When a surface Mo atom (bonded to 10 Mo, and to As of the adsorbate; level with the adsorbate-free surface's top heavy atom; one of 2 alike) beside reacted AsH3 (split into As (on Mo) and 3 × H (on Mo)) on bare Mo(110) (coverage 0.89 per nm²) is calculated with RPBE ΔSCF on r²SCAN+rVV10 geometries (remark: its lab check passed, but had no case like this; other products may be lower), the E$_B$(Mo 3d5/2) (E$_F$ = 0, calibrated to one experimental line) is 227.72 eV and the XPS chemical shift of Mo 3d5/2 from the substrate component is -0.17 eV.